First-principles data

1. Ga<sub>2</sub>Te<sub>3</sub> [#9]: DFT (LDA) lattice parameter a 12.30 Å, b 7.088 Å, c-axis length 7.828 Å, ρ<sub>calc</sub> 5.891 g/cc, mean nearest-neighbour (NN) spacing 2.576 Å, angle β between the conventional lattice vectors a and c 120.4 degrees [observed: Ga2Te3 (zinc blende, F-43m): density = 5.57 g/cm³]